compound & system & functional & R(Si-Si) in the transition-state geometry, new bond [Å] & transition-state interatomic distance of the H–Si bond made in the reaction [Å] & d(Si–H) at the TS (bond cleaved) [Å] & minimum possible magnitude of the imaginary frequency at the saddle point [1/cm] \\
\hline
clean Si(001) 2×1 & reaction SiHCl3(g) → SiCl3* + H* (dissociative adsorption) at neighbouring atoms of two dimers in one row (bare Si and bare Si), slab model with a 2.36 nm² lateral cell & r2SCAN+rVV10 & 2.94 & 2.00 & 1.55 & 110 \\